Calculated properties

LAK with a full core hole on r²SCAN geometries predicts that the mean spectrum of 8 random O atoms in a-InGaZnO (In:Ga:Zn = 1:1:2) (defect-free, quenched sample 6, 1 eV broadening, energy scale calibrated to ZnO's measured peak) (remark: such values missed their lab check; a learned potential made the glass) has an onset of the O K-edge absorption (where the cross-section reaches 0.25 Mb) of 531.86 eV, a centroid of the O K-edge absorption (over 528 to 548 eV) of 538.55 eV and a peak energy of the O K-edge absorption (the only peak) of 534.0 eV.
harmonic transition-state theory on optB88-vdW//rev-vdW-DF2 predicts that SiHCl* → SiCl* + H* on the Si/Ti-terminated C54-TiSi2(131) surface (lattice parameters a < b < c) (remark: the same calculation in rev-vdW-DF2 missed its lab check on barriers; further bonds break past the saddle) has a log10 of the forward rate constant in s⁻¹ (200 °C) of 9.4, a log10 of the forward rate constant in s⁻¹ (300 °C) of 10.1, a log10 of the forward rate constant in s⁻¹ (400 °C) of 10.5 and a log10 of the backward rate constant in s⁻¹ (300 °C, per site at unit coverages) of 12.7.
HSE06+D3(BJ) predicts that an O vacancy near the interface of amorphous SiO2 on monolayer MoS2 (3.5 Å into the amorphous SiO2 from interface 2, at a site bonded to 2 Si) (remark: one site in one model; shallow levels aren't counted; includes a wider rearrangement of the stack) has a stable charge with the Fermi level at the VBM of monolayer MoS2 of 2 e and a stable charge with the Fermi level at the CBM of monolayer MoS2 of 0.00 e.
r²SCAN+rVV10 gives a surface Ti atom (bonded to H and 9 Ti; 0.1 Å below the adsorbate-free surface's top heavy atom) beside reacted EtOH (split into C2H5O (on Ti) and H (on Ti)) on Ti(0001) (clean surface) (coverage 0.84 per nm²) (remark: other products may be lower) a bond length Ti-H of 1.84 Å, a shortest bond length Ti-Ti of 2.75 Å and a longest bond length Ti-Ti of 2.93 Å.
DFT-r2SCAN gives an O atom (bonded to 1 Ga and 3 Zn; 3.03 Å from the defect) at an O vacancy holding two H (charge +2; as one H on metal and a hydroxyl; the missing O was bonded to 2 Ga and 1 Zn; nearest metals Ga at 1.9 Å, Ga at 1.9 Å, Ga at 3.5 Å, Zn at 3.8 Å and Ga at 3.8 Å) in amorphous oxide of Ga and Zn in the atomic ratio 1:1 (remark: not checked against measurements; a learned potential made the glass; includes a lasting rearrangement of the glass; without the cell's charged background, about 0.2 eV higher per unit of positive charge; with the core hole its sign may differ) an initial-state O 1s binding-energy shift (relative to its element's mean in the defect-free film) of 0.73 eV and an initial-state O 1s binding-energy shift (relative to the same atom without the defect) of 0.18 eV.
r²SCAN+rVV10 predicts that the band of the antisymmetric Hf-O stretch of O bonded to three Hf (mixed with the skeletal bend at Hf bonded to two Cl and four O; Hf-O stretch of O bonded to two Hf; one mode per cell) at the reacting site after the step O-H* + O-HfCl3* → (O)2HfCl2* + HCl (earlier: HfCl4 binds at O-H and loses Cl as HCl) on OH-terminated amorphous HfO2 (6.7 OH nm⁻²) (1.2 nm² cell) (remark: not checked against measurements; one small patch, and a learned potential made the glass; the product may have lower forms) has an infrared intensity (per cell, field normal to the surface) of 0.2 km/mol.
rev-vdW-DF2 gives an ordered monolayer of the carboxylic acid C13H26O2 (R-COOH → RCOO* + H*, R = dodecyl, H* on a surface anion) on pristine (110) surface of rutile GeO2 (4.2 molecules per nm², 3 per cell) (remark: this kind of calculation missed its lab check; sensitive to the slab's thickness; such changes were mostly too negative; protons moved, so the layer isn't quite the equation's product) a change in work function on coating (the step in the vacuum level, with no band bending) of -2.49 eV.
B3LYP-D4/C-PCM gives the second transition state in the aqueous cleavage of the Si-As bond of SiF3-AsH2 (a cluster model of arsenic-doped silicon) by OH⁻ (3 further explicit waters, etchant at 1 mol/L, associative path; at this point: Si-As breaks) a Si-As distance (bond to the leaving group) of 3.451 Å and a magnitude of the imaginary frequency of 69 cm-1.
r²SCAN on HSE06 geometries gives vanadium on the Hf site in HfSiO4 (space group I41/amd, tetragonal) (charge 0, spin 1/2, about D2d symmetry) a net spin on all the Hf atoms of 0.00 electrons, a net spin on all the O atoms of -0.06 electrons, a net spin on all the Si atoms of 0.00 electrons and a net spin on all the V atoms of 1.05 electrons.
r²SCAN ΔSCF on r²SCAN+rVV10 geometries gives a C atom (in C8H24HfN4; bonded to 3 H and N; C-N 1.45 Å; one of 6 alike) of reacted Hf(NMe2)4 (turned into C8H24ClHfN4 (with Cl from the slab, on Ge)) on (2×1)-reconstructed Ge(100) surface with each dimer atom capped by one Cl (coverage 0.78 per nm²) (remark: not checked against measurements; other products may be lower) a core-level C 1s binding-energy shift (relative to C bonded to 3 H and N in gaseous Hf(NMe2)4, a mean over 8 such atoms) of -0.17 eV, an initial-state part of the C 1s shift (relative to C bonded to 3 H and N in gaseous Hf(NMe2)4, a mean over 8 such atoms) of 0.86 eV and a final-state (screening) part of the C 1s shift (relative to C bonded to 3 H and N in gaseous Hf(NMe2)4, a mean over 8 such atoms) of -1.03 eV.
HSE06 on r²SCAN geometries gives an O atom (bonded to 3 In and 1 Zn; 2.36 Å from the defect) at an O vacancy with two H 4.3 Å away (charge 0; as two H on metals; the missing O was bonded to 4 In; the metals nearest to the vacant site are In at 2.2 Å, In at 2.7 Å, In at 2.7 Å, In at 2.9 Å and Zn at 3.0 Å) in amorphous In-Zn oxide (In:Zn = 1:2) (remark: such values missed their lab check; a learned potential made the glass; includes a lasting rearrangement of the glass) a quadrupole coupling C_Q of ¹⁷O of 2.70 MHz.
DFT-r2SCAN gives an In atom (bonded to 5 O; 3.95 Å from the defect) at an O vacancy holding two H (charge +2; as one H on metal and a hydroxyl; the missing O was bonded to 3 In; nearest metals In at 2.1 Å, In at 2.1 Å, In at 2.2 Å, In at 3.0 Å and In at 3.5 Å) in a-InGaZnO (In:Ga:Zn = 4:1:1) (remark: such values missed their lab check, which had only other elements; a learned potential made the glass; the structure isn't a minimum in HSE06; the sign means little, as η is near 1) a quadrupole coupling C_Q of ¹¹⁵In of 174 MHz and a field-gradient asymmetry η of 0.96.
r²SCAN+rVV10 gives polar orthorhombic (Pca21) ZrO2 with Nd on 6.25% of the cation sites and compensating vacancies on 1.56% of the O sites ((111) film at -2% biaxial strain, one quasi-random Zr30Nd2O63 cell, uniform polarization reversal with oxygen crossing the cation planes, through Pbcm) a mean travel of the anions relative to the cations of 0.687 Å and an effective charge of an anion over its travel of -2.02 e.
rev-vdW-DF2 gives the band of the antisymmetric C-H stretch of CH3 bonded to Si (6 modes per cell) at the reacting site before the step O-H* + HfCl4 → O-HfCl3* + HCl on α-cristobalite SiO2(101) with 2.4 OSiMe3 and 2.4 OH per nm² (1.6 nm² cell) (remark: not checked against measurements; one of several forms of this termination) an infrared intensity (per cell, field normal to the surface) of 8.3 km/mol.
PBEsol on r²SCAN geometries gives amorphous Ta50N32O18 with one added V atom (relaxed from the largest voids, mean over sites) (remark: not checked against measurements; a learned potential made the glass; an estimate, as the glass settled further at some sites) a solution energy (against bulk V) of -0.10 eV.
DFT-PBEsol predicts that the band of the bend of OH bonded to Ga (mixed with the bend of OH bonded to Ga and In; bend of OH bonded to two Zn; one mode per cell) at the reacting site after the step O-AlCl2* + H2O → O-AlCl(OH)* + HCl (earlier: AlCl3 monomer binds at O-H and loses Cl as HCl) on OH-terminated amorphous InGaZnO4 (6.9 OH nm⁻²) (1.2 nm² cell) (remark: such values missed their lab check in r2SCAN+rVV10; one small patch, and a learned potential made the glass; the product may have lower forms) has a harmonic wavenumber of 938 cm-1.
DFT-PBEsol gives a kink in a step parallel to the [1-10] direction on the (110) facet of Cu (space group Fm-3m, cubic) (unreconstructed, from the vicinal (10 11 -2) surface with kinks 10.1 Å apart and terraces 9.4 Å wide) a lowering of the kink energy by relaxation of 20 meV and a number of missing neighbours per kink (within 3.03 Å, beyond the straight step's) of 1.
PBEsol ΔSCF on HSE06 geometries gives an O atom (bonded to 1 H at 0.96 Å, 2 Zn at 2.10 to 2.14 Å and 1 In at 2.28 Å; bonded to the added H; 2.5 Å into the amorphous InGaZn4O7 from the interface) at an O vacancy with added 2 H (charge +4; 1.0 Å into the amorphous InGaZn4O7 from the interface) in a stack of a-HfO2 on a-InGaZn4O7 (remark: atoms' shifts narrowly missed their lab check; one small model of the interface; includes a wider rearrangement of the stack; the passivant doesn't stay bonded at the defect) a core-level O 1s binding-energy shift (relative to the same atom without the defect) of 2.37 eV, an initial-state part of the O 1s shift (relative to the same atom without the defect) of 1.71 eV and a final-state (screening) part of the O 1s shift (relative to the same atom without the defect) of 0.66 eV.
RPBE on r²SCAN geometries predicts that Na diffusion via vacancies in V2N (space group P-31m, trigonal) (on V's site, paired with a vacancy of V, rich limits set by the pure elements or spontaneous vacancies, ignoring other compounds) (remark: the same calculation in r2SCAN missed its lab check; diffusion in real samples may be far faster) has an activation energy of diffusion with equilibrium vacancies (V-rich) of 4.74 eV and an activation energy of diffusion with equilibrium vacancies (N-rich) of 3.47 eV.
PBE0-D3(BJ)/SMD//B3LYP-D4 predicts that the silicon nitride wet-etch step in which H2O cleaves the Si-N bond of the model cluster Si(NH2)3-NH2 in aqueous solution (no further explicit waters, etchant at 1 mol/L, associative path) (remark: this method missed its lab check; the change with temperature is unreliable; ωB97M-V's Si-N barriers are far below those from measured etch rates) has a log10 of the Eyring rate per bond in s⁻¹ (80 °C, in pure water) of -2.3 and a log10 of the Eyring rate per bond in s⁻¹ (160 °C, in pure water) of -0.2.
DD-PBE0 on HSE06 geometries predicts that Tc on the Al site (Tc_Al) in AlN (charge -1, spin 5/2, about C3v symmetry, nucleus: Al with 4 N at 1.84 to 1.91 Å, 3.12 Å from the atom with the most spin, mean of 6 alike) (remark: the isotropic part lacks core polarization) has an isotropic ²⁷Al hyperfine coupling a of 3.40 MHz and an axial ²⁷Al hyperfine coupling b (A∥ = a + 2b) of 0.47 MHz.
binary-encounter-Bethe (BEB) theory on G0W0 levels//ωB97X-D3(BJ) gives gaseous RuMe(CO) (name: carbonyl(methyl)ruthenium) (remark: not checked against measurements) a total electron-impact ionization cross section at 8 eV of 0.0390 Å², a total electron-impact ionization cross section at 10 eV of 0.806 Å², a total electron-impact ionization cross section at 12 eV of 1.91 Å², a total electron-impact ionization cross section at 15 eV of 3.58 Å², a total electron-impact ionization cross section at 20 eV of 6.61 Å² and a total electron-impact ionization cross section at 30 eV of 10.5 Å².
r²SCAN+rVV10 gives antipolar orthorhombic (Pbca) ZrO2 with S on 6.25% of the anion sites (stress-free, Zr32O60S4 cell) (remark: not checked against measurements) a shortest edge of the pseudocubic cell of 5.083 Å, a middle edge of the pseudocubic cell of 5.137 Å and a longest edge of the pseudocubic cell of 5.341 Å.
HISS predicts that a near-interface As vacancy at Al2O3 on As-terminated In0.5Ga0.5As(001) (6.8 Å into the In0.5Ga0.5As from interface 1, the upper As-terminated (001) face of In0.5Ga0.5As against Al2O3, at a site bonded to 2 Ga + 2 In) (remark: one site in one model; one charge is only metastable; the same calculation in HSE06 missed its lab check) has a transition level above valence band of In0.5Ga0.5As (+3/+1) of -0.09 eV, a transition level above valence band of In0.5Ga0.5As (+2/+1) of -0.38 eV, a transition level above valence band of In0.5Ga0.5As (+1/0) of 0.98 eV, a transition level above valence band of In0.5Ga0.5As (+1/-1) of 0.97 eV and a transition level above valence band of In0.5Ga0.5As (0/-1) of 0.96 eV.